Within r2SCAN+rVV10, amorphous Al79Si16Ti5 oxide (remark: a learned potential made the glass) is found to have a density of 3.09 g/cm3. Within r2SCAN+rVV10, a-(SnO2)0.777(ZnO)0.187(Ga2O3)0.036 (remark: a learned potential made the glass) is found to have a density of 6.385 g/cm3, a Young's modulus E of 123.350 GPa, a mean number of nearest neighbours around a cation of 5.570, a bond length (mean) of 2.053 Å and an energy of formation of -1.725 eV atom⁻¹. amorphous Ta69La31 oxide was studied in r2SCAN+rVV10 (remark: a learned potential made the glass), where its density equals 7.369 g/cm3, its Young's modulus E equals 85.733 GPa, its mean number of nearest neighbours around a cation equals 6.318, its bond length (mean) equals 2.172 Å and its energy of formation equals -3.287 eV atom⁻¹. amorphous Co71B24Mo5 was studied in r²SCAN (remark: a learned potential made the glass), where its density equals 8.382 g/cm3, its CN_avg equals 12.12, its bond length (mean) equals 2.396 Å and its energy of formation equals 0.025 eV atom⁻¹. Within r2SCAN+rVV10, a-(HfO2)0.688(Al2O3)0.25(ZrO2)0.062 (remark: a learned potential made the glass) is found to have a density of 7.182 g/cm3, a Young's modulus E of 146.480 GPa, a mean number of nearest neighbours around a cation of 5.697, a bond length (mean) of 2.014 Å and an energy of formation of -3.522 eV atom⁻¹. Within r2SCAN+rVV10, a-Ge11Te89 (remark: a learned potential made the glass) is found to have a density of 5.62 g/cm3. a-(Ta2O5)0.818(TiO2)0.182 was studied in r2SCAN+rVV10 (remark: a learned potential made the glass), where its density equals 7.161 g/cm3, its Young's modulus E equals 93.741 GPa, its mean number of nearest neighbours around a cation equals 5.580, its bond length (mean) equals 1.952 Å and its energy of formation equals -3.043 eV atom⁻¹. Within a learned potential, a-(Y2O3)0.305(SiO2)0.582(Al2O3)0.113 is found to have a density of 3.732 g/cm3, an atomic number density of 74.737 atoms/nm³ and a mean cation co-ordination number of 5.190.